r²SCAN gives monoclinic Ta$_2$Ni$_3$Pd$_4$ in C2/m, no. 12 a mean Bader basin volume (Ta) of 12.9 Å³, a mean Bader basin volume (Ni) of 12.0 Å³ and a mean Bader basin volume (Pd) of 15.7 Å³.